Simulation summary

1. vacuum-separated ZrO2 (001) slab containing 6 cation planes and constructed from the tetragonal structure (space group P42/nmc), Miller indices refer to a 3.6 × 3.6 × 5.2 Å cell, 2×1 supercell, clean surfaces: one-shot HSE06 on r2SCAN+rVV10 orbitals and geometries (remark: not checked against measurements; the k-mesh can miss a band edge) average ionization potential of the two surfaces 8.37 eV, Eea averaged over the two sides 3.24 eV, computed VBM–CBM gap (counting any surface states) 5.13 eV
2. slab model of the antipolar orthorhombic Pbca HfO2 (211) surface (free-standing, 5 cation layers), ε∥ = -3% (biaxial), both faces clean, (hkl) in the 10.0 × 5.2 × 5.0 Å setting: r2SCAN+rVV10 (remark: the same calculation in HSE06 missed its lab check; the k-mesh can miss a band edge) bulk-referenced ionization potential (average of the two surfaces) 7.86 eV